First-principles data

When Al2Au4Y (Pnma) is calculated with r2SCAN, the E_form is -0.62 eV/atom.
We ran r2SCAN on CaLa7O24Sc8 (Pm) and found that its volume is 13.2 Å³ per atom.